First-principles data

formula	case	method	remark	result
anatase TiO2(001) with 4.7 terminal OH groups per nm², hydroxylated	etch step HCl(g) → Cl (on 1 Ti) + H (on 1 O) (HCl splitting its H-Cl bond, starting over Ti and O), in-plane supercell area: 1.28 nm2	r2SCAN+rVV10	-	Bader charge of the reacting Ti atom at the transition state 2.34 e; Bader charge of the reacting O atom at the transition state -1.15 e; Bader charge of the reacting Cl atom at the transition state -0.55 e; Bader charge of the reacting H atom at the transition state 0.51 e
TiN(100) surface without adsorbates	reaction MoO2Cl2 → MoO2Cl* + Cl* (dissociative adsorption), 1.16 nm² simulation cell	r2SCAN+rVV10	-	Bader charge of the reacting Ti atom at the transition state 1.86 e; Bader charge of the reacting Mo atom at the transition state 1.72 e; Bader charge of the reacting Cl atom at the transition state -0.72 e
bare C54-TiSi2(001)	reaction Hf(OtBu)4 → Hf(OtBu)3* + OtBu* (Hf(OtBu)4 = tetrakis(tert-butoxo)hafnium), 1.57 nm² cell	r2SCAN+rVV10	the saddle may be that of another motion; the slab has a lower form	Bader charge of the reacting Ti atom at the transition state 1.42 e; Bader charge of the reacting Hf atom at the transition state 2.23 e; Bader charge of the reacting O atom at the transition state -1.24 e